Simulation summary

## Zn<sub>3</sub>PBrI<sub>2</sub> (Pm)
MACE-MPA-0+D3(BJ) (machine-learned potential) results
lowest q = 0 optical phonon frequency ν<sub>opt</sub> (minus sign if imaginary): 41.80 cm-1

## Ag2In2Se3S (Pm)
DFT (PBEsol) results
lowest q = 0 optical phonon frequency ν<sub>opt</sub> (minus sign if imaginary): 19.91 cm-1

## TiTaCN (Pmn2<sub>1</sub>)
MACE-MPA-0 (machine-learned potential) results
lowest q = 0 optical phonon frequency ν<sub>opt</sub> (minus sign if imaginary): 119.1 cm-1

## CuRh<sub>2</sub>V (Ama2)
PET-OMat-S (machine-learned potential) results
lowest q = 0 optical phonon frequency ν<sub>opt</sub> (minus sign if imaginary): 76.03 cm-1

## NbTiSe<sub>4</sub> (P-3m1)
r2SCAN+D3(BJ) results
lowest q = 0 optical phonon frequency ν<sub>opt</sub> (minus sign if imaginary): 29.24 cm-1

## AlCuS<sub>2</sub> (P3m1)
r2SCAN meta-GGA results
lowest q = 0 optical phonon frequency ν<sub>opt</sub> (minus sign if imaginary): 90.85 cm-1

## ZnNi<sub>5</sub>Se (P4/mmm)
DFT (PBEsol) results
lowest q = 0 optical phonon frequency ν<sub>opt</sub> (minus sign if imaginary): 135.6 cm-1
phonon-limited in-plane resistivity ρ<sub>ab</sub> at room temperature: 32.87 uOhm cm
c-axis ρ<sub>e</sub>-ph at room temperature: 20.05 uOhm cm
electron-phonon coupling parameter: 0.132
electron mean free path at room temperature: 12.37 nm

## Hg<sub>3</sub>Cd<sub>3</sub>Se<sub>2</sub>Te<sub>4</sub> (Cm)
r2SCAN meta-GGA results
lowest q = 0 optical phonon frequency ν<sub>opt</sub> (minus sign if imaginary): 18.02 cm-1

## Cu<sub>3</sub>SbS<sub>4</sub> (P-43m), on the lattice of Cu3AsS4
r2SCAN meta-GGA results
lowest q = 0 optical phonon frequency ν<sub>opt</sub> (minus sign if imaginary): 67.48 cm-1

## T′-PdLa<sub>2</sub>O<sub>4</sub>, on the lattice of La2CuO4
DFT (PBEsol) results
lowest q = 0 optical phonon frequency ν<sub>opt</sub> (minus sign if imaginary): -124.9 cm-1

## V2Pt3Ir3 (P-6m2)
DFT (PBEsol) results
lowest q = 0 optical phonon frequency ν<sub>opt</sub> (minus sign if imaginary): 68.70 cm-1
phonon-limited in-plane resistivity ρ<sub>ab</sub> at room temperature: 37.07 uOhm cm
c-axis ρ<sub>e</sub>-ph at room temperature: 26.08 uOhm cm
electron-phonon coupling parameter: 0.400
electron mean free path at room temperature: 4.119 nm

## Zn<sub>4</sub>CdS<sub>3</sub>Te<sub>2</sub> (R3m), at 4 GPa
r2SCAN meta-GGA results
lowest q = 0 optical phonon frequency ν<sub>opt</sub> (minus sign if imaginary): 24.11 cm-1

## ZnHg<sub>2</sub>MgSe<sub>4</sub> (R3m), on the lattice of MgHg2ZnS4
PET-OMAD-S (machine-learned potential) results
lowest q = 0 optical phonon frequency ν<sub>opt</sub> (minus sign if imaginary): -29.62 cm-1

## SnSr<sub>6</sub>SiNF (F-43m)
r2SCAN meta-GGA results
lowest q = 0 optical phonon frequency ν<sub>opt</sub> (minus sign if imaginary): -37.78 cm-1

## FeSi<sub>2</sub> (P4/mmm), -2% uniaxial strain along [001]
PET-OMat-S (machine-learned potential) results
lowest q = 0 optical phonon frequency ν<sub>opt</sub> (minus sign if imaginary): 219.9 cm-1

## ThSrCl<sub>6</sub> (R-3), +1.5% shear strain between [11-20] and [0001]
r2SCAN+D4 results
lowest q = 0 optical phonon frequency ν<sub>opt</sub> (minus sign if imaginary): 49.52 cm-1
⟨ε<sub>∞</sub>⟩: 2.819
n<sub>∞</sub> (orientational average): 1.679